| Formula | Symmetry | System | Functional | Result |
|---|---|---|---|---|
| Pb$_{3}$S$_{4}$Sn | Pmm2 | - | PET-OMAD-S (machine-learned potential) | mean atomic volume 25 Å3/atom |
| Ni$_{4}$Si | Cmmm | - | r²SCAN | mean atomic volume 11 Å3/atom |
| In$_{8}$S$_{2}$SeTe | Pmm2 | 1 + 1 superlattice | r²SCAN | density 6.111 g/cm3; mean nearest-neighbour distance 2.879 Å; lattice constant a 4.128 Å; length of lattice vector b 6.111 Å; cell length c 12.81 Å; average bond length from Se to its 6 closest atoms 2.925 Å |
| AlGaRe$_{2}$Si$_{2}$ | P2$_{1}$/m | 2 + 2 superlattice | HSE | formation enthalpy -0.5 eV atom⁻¹ |